| Formula | System | Functional | Remark | O 1s binding energy (referenced to the vacuum level of the adsorbate-free surface, calibrated to one measured line) [eV] | Oxygen 1s core-electron binding energy shift (ΔCEBE) from the same level in the substrate [eV] |
|---|---|---|---|---|---|
| hydroxylated α-cristobalite SiO2(101) (single silanols, 4.9 OH/nm²) | surface O atom (bonded to 2 Si, and to Hf of the adsorbate; 1.3 Å below the adsorbate-free surface's top heavy atom) beside intact adsorbed HfCl4, θ = 0.61 nm⁻² | HSE06 ΔSCF on r²SCAN+rVV10 geometries | its lab check passed, but had no case like this | 538.97 | 1.01 |